Calculated properties

compound; symmetry; theory; result; expt.
Hf5CuSn3; P6_3/mcm; r2SCAN+rVV10; "density 12.02 g/cm³; energy above competing phases -14 meV/atom; cohesive energy 5.78 eV/atom; states at Fermi level 0.74 per eV per atom"; -
YPaC3; P4/mmm; DFT (r2SCAN); "density 7.79 g/cm³; energy above competing phases 71 meV/atom; cohesive energy 7.08 eV/atom; states at Fermi level 0.55 per eV per atom"; -
Be2Ga5Si2BAs10; I-4; DFT (r2SCAN); "density 4.87 g/cm³; energy above competing phases 43 meV/atom; cohesive energy 3.62 eV/atom"; -
Nb3N2; P6_3/mmc; r2SCAN+rVV10; "density 8.26 g/cm³; cohesive energy 7.05 eV/atom; states at Fermi level 0.558 per eV per atom"; -
cementite-type Pd3P; -; DFT (r2SCAN); "density 9.92 g/cm³; energy above competing phases -44 meV/atom; cohesive energy 4.43 eV/atom; states at Fermi level 0.32 per eV per atom"; density 10.275 g/cm³ (x-ray)
HfOS; P2_13; r2SCAN+rVV10; "density 8.28 g/cm³; energy above competing phases -19 meV/atom; cohesive energy 7.06 eV/atom"; -
Sc3MgO; P3m1; DFT (r2SCAN); "density 3.08 g/cm³; energy above competing phases 84 meV/atom; cohesive energy 4.57 eV/atom; states at Fermi level 0.47 per eV per atom"; -
Tc4N; C2/m; DFT (r2SCAN); "density 10.70 g/cm³; energy above competing phases 135 meV/atom; cohesive energy 5.99 eV/atom; states at Fermi level 0.73 per eV per atom"; -
Ir4BeZn2Ga; P4/mmm; DFT-PBEsol; "density 15.84 g/cm³; energy above competing phases 53 meV/atom; states at Fermi level 0.63 per eV per atom"; -
Sc3MgN; Pm-3m; DFT (r2SCAN); "density 3.13 g/cm³; energy above competing phases -4 meV/atom; cohesive energy 4.62 eV/atom; states at Fermi level 0.77 per eV per atom"; -
Ta5B6; Cmmm; DFT (r2SCAN); "density 13.76 g/cm³; energy above competing phases 13 meV/atom; cohesive energy 7.83 eV/atom; states at Fermi level 0.25 per eV per atom"; -
L12 LuAl3; Pm-3m; DFT (r2SCAN); "density 5.91 g/cm³; energy above competing phases -42 meV/atom; cohesive energy 4.23 eV/atom; states at Fermi level 0.28 per eV per atom"; -